Within PBEsol0, Ta2AsPO10 (C2) (remark: doubtful: it includes the strain energy of another functional's geometry) is found to have an enthalpy of mixing ΔH_mix from the C2/c end members TaPO5 and TaAsO5 of 4.258 meV/atom.